Simulation summary

Formula	Case	Method	Remark	²H quadrupolar coupling constant (C_Q) [MHz]	Quadrupole asymmetry parameter η
amorphous indium gallium oxide with an atomic In:Ga ratio of 1:1	H atom (of a hydroxyl; nearest O at 1.040 and 1.44 Å; its O has Ga at 1.89 Å (which has 4 O), In at 2.16 Å (5 O), In at 2.61 Å (6 O)) at interstitial H (charge +1; as a hydroxyl; nearest metals Ga at 2.4 Å, Ga at 2.7 Å, In at 2.8 Å, In at 2.8 Å and In at 2.8 Å)	r2SCAN	such values missed their lab check, which had only other elements; a learned potential made the glass	0.117	0.10
amorphous In-Zn oxide (In:Zn = 1:3)	H atom (of a hydroxyl; nearest O at 1.000 and 1.59 Å; its O has Zn at 1.97 Å (which has 5 O), Zn at 2.00 Å (4 O), Zn at 2.02 Å (4 O)) at interstitial H (charge -1; as a hydroxyl; nearest metals Zn at 2.2 Å, Zn at 2.4 Å, Zn at 2.5 Å, Zn at 2.5 Å and Zn at 2.6 Å)	LAK on r2SCAN geometries	such values missed their lab check, which had only other elements; a learned potential made the glass; it may ionize in a larger cell; metals trap two of the electrons, and in HSE06 such forms are almost never as stable as charge +1	0.181	0.06
amorphous indium gallium oxide with an atomic In:Ga ratio of 1:2	H atom (of a hydroxyl; nearest O at 0.984 and 1.84 Å; its O has In at 2.22 Å (which has 6 O), In at 2.24 Å (7 O), In at 2.35 Å (6 O)) at interstitial H (charge +1; as a hydroxyl; nearest metals Ga at 2.4 Å, In at 2.6 Å, In at 2.7 Å, In at 2.9 Å and Ga at 3.1 Å)	r2SCAN	such values missed their lab check, which had only other elements; a learned potential made the glass	0.233	0.05
amorphous In-Ga oxide (In:Ga = 1:5)	H atom (of a hydroxyl; nearest O at 0.979 and 1.77 Å; its O has Ga at 2.02 Å (which has 5 O), In at 2.11 Å (5 O)) at interstitial H (charge -1; as a hydroxyl; nearest metals Ga at 2.4 Å, Ga at 2.5 Å, In at 2.6 Å, Ga at 3.0 Å and Ga at 3.1 Å)	HSE06 on r2SCAN geometries	such values missed their lab check, which had only other elements; a learned potential made the glass; metals trap two of the electrons, and in HSE06 such forms are almost never as stable as charge +1	0.247	0.09
amorphous gallium zinc oxide with an atomic Ga:Zn ratio of 5:1	H atom (neighbours Ga at 1.53 Å (which has 4 O); nearest O at 2.48 and 2.79 Å) at an O vacancy holding two H (charge 0; as two H on metals; the missing O was bonded to 3 Ga; nearest metals Ga at 1.9 Å, Ga at 2.1 Å, Ga at 2.6 Å, Ga at 3.0 Å and Ga at 3.4 Å)	LAK on r2SCAN geometries	such values missed their lab check, which had only other elements; a learned potential made the glass	0.085	0.02
amorphous In-Ga-Zn oxide (In:Ga:Zn = 1:4:1)	H atom (of a hydroxyl; nearest O at 0.963 and 2.13 Å; its O has Ga at 2.03 Å (which has 5 O), In at 2.22 Å (6 O), In at 2.23 Å (5 O)) at interstitial H (charge +1; as a hydroxyl; nearest metals Zn at 2.4 Å, Ga at 2.5 Å, Ga at 2.5 Å, In at 2.7 Å and In at 2.8 Å)	HSE06 on r2SCAN geometries	such values missed their lab check, which had only other elements; a learned potential made the glass	0.306	0.03
amorphous In-Ga-Zn oxide (In:Ga:Zn = 3:1:2)	H atom (neighbours Zn at 1.74 Å (which has 4 O), In at 1.75 Å (4 O); nearest O at 2.24 and 2.38 Å) at interstitial H (charge -1; as H on metal; nearest metals Zn at 1.7 Å, In at 1.8 Å, In at 2.8 Å, In at 2.8 Å and Ga at 3.4 Å)	LAK on r2SCAN geometries	such values missed their lab check, which had only other elements; a learned potential made the glass; usually not the lowest form at this charge	0.072	0.30
amorphous 1:3:6 indium-gallium-zinc oxide	H atom (of a hydroxyl; nearest O at 0.981 and 1.69 Å; its O has Ga at 1.96 Å (which has 5 O), Zn at 2.11 Å (5 O)) at interstitial H (charge -1; as a hydroxyl; nearest metals Ga at 2.5 Å, Zn at 2.7 Å, Ga at 2.8 Å, Zn at 2.9 Å and In at 2.9 Å)	HSE06 on r2SCAN geometries	such values missed their lab check, which had only other elements; a learned potential made the glass; metals trap two of the electrons, and in HSE06 such forms are almost never as stable as charge +1; includes a lasting rearrangement of the glass	0.238	0.04